According to DFT-HSE06, the (010) facet of Sc6Sb3AsSe2 [C2/m] (17.7 Å film) has a calculated energy band gap of 0.00 eV.
At the DFT-HSE06 level, the (11-20) surface of ScInS2 [P63/mmc] (3.7 Å film) shows a calculated energy band gap of 3.10 eV.
According to sX-LDA, BaPt2P3 [P21/c] has a calculated energy band gap of 0.39 eV.
According to HISS+SOC, a (100) film of CaPtAl (about 7 Å thick, with Ga for the outermost Al) has a calculated energy band gap of 0.00 eV.
According to rVV10, a sheet of WMoS3Se [Pmc2_1] (1 layer) has a calculated energy band gap of 1.63 eV.
According to r2SCAN+SOC, ZnCuSn2O6 [R3] has a calculated energy band gap of 0.00 eV.
At the DFT-HSE06 level, a sheet of GeSiS3 [P2_1/c] (2 layers) shows a calculated energy band gap of 3.07 eV.
According to DFT-PBEsol, the (010) facet of BaIr2Sn2 [Fddd] (5.8 Å film) has a calculated energy band gap of 0.00 eV.
At the DFT-HSE06 level, the (110) surface of CaLa2Ni4Ga2 [C2/m] (7.6 Å film) shows a calculated energy band gap of 0.00 eV.
According to DFT-HSE06, the (100) facet of AuCuZn2 [Pmmn] (8.8 Å film) has a calculated energy band gap of 0.00 eV.
According to DFT (LDA), TiNiSnS3 [P21/m] has a calculated energy band gap of 0.00 eV.
At the BEEF-vdW level, Cd3Hg2SeTe4 [R3m] shows a calculated energy band gap of 0.00 eV.